Simulation summary

crystal; space group; functional; largest static nonlinear optical coefficient d for parallel polarisations [pm/V]; static powder d_eff [pm/V]
monoclinic GaAsP₂O₈; C2/c, No. 15; the static χ⁽²⁾, static, by perturbation theory; 0.00; 0.00
orthorhombic Cs₂BeTiO₄; Pnma, No. 62; the static χ⁽²⁾, static, by perturbation theory; 0.00; 0.00
Li5Ca9(BO3)7F2; P1; r²SCAN, static, by perturbation theory; 0.72; 0.48
orthorhombic Y₂(CO₃)₂(SO₄); Fdd2, No. 43; r²SCAN, static, by perturbation theory; 4.03; 2.65
Ba2Y3Si2O8F5; Pba2; r²SCAN, static, by perturbation theory; 0.88; 0.47
cubic Tl₃TaS₄; I4̄3m, No. 217; r²SCAN, static, by perturbation theory; 9.55; 6.99
orthorhombic K₃In₂As₃; Cmce, No. 64; the static χ⁽²⁾, static, by perturbation theory; 0.00; 0.00
trigonal NaGeIO₆; P312, No. 149; r²SCAN, static, by perturbation theory; 1.28; 0.88
orthorhombic Li₅TaS₄Br₂; Amm2, No. 38; r²SCAN, static, by perturbation theory; 10.45; 6.06